Calculated properties

Task: estimate the PBE+D3(BJ) result for Mg6SiSnGe in Imm2.
Answer: θD from elastic constants 441.2 K

Q: What does MACE-MPA-0 (machine-learned potential) give for Ag2Ni2Cd3Sn3 in Pm?
A: The θD from elastic constants is 190.7 K.

Q: What does DFT-PBEsol give for InGa5As6 in P31m?
A: The θD from elastic constants is 310.4 K.

Q: What does PET-MAD-S 1.6 (machine-learned potential) give for Be4Zn6Se3STe6 in Pm?
A: The θD from elastic constants is 266.2 K.

Q: What does PET-OMAD-S+D3(BJ) (machine-learned potential) give for ZnCdS2 in P-4m2?
A: The θD from elastic constants is 268.6 K.

Task: estimate the DFT-PBEsol result for In2Ga2As2SbP in Pm (remark: doubtful).
Answer: θD from elastic constants 272.6 K

Task: estimate the PET-MAD-S 1.6 (machine-learned potential) result for SnGeBi2Sb2Te8 in C2/m.
Answer: θD from elastic constants 150.3 K

Q: What does MACE-MPA-0 (machine-learned potential) give for HfGeSi4N8 in Pm?
A: The θD from elastic constants is 570.2 K.

Q: What does PET-MAD-S 1.6 (machine-learned potential) give for Sn2TeSe in P4/mmm?
A: The θD from elastic constants is 204.5 K.

Task: estimate the MACE-MPA-0 (machine-learned potential) result for Ba2SnO4 in Pbam.
Answer: θD from elastic constants 307.8 K

Task: estimate the SevenNet-l3i5 (machine-learned potential) result for LaScNb2O8 in Cm.
Answer: θD from elastic constants 410.7 K

Q: What does DFT (r2SCAN) give for Cs2LiGaH4F2 in C2/m?
A: The θD from elastic constants is 241.3 K.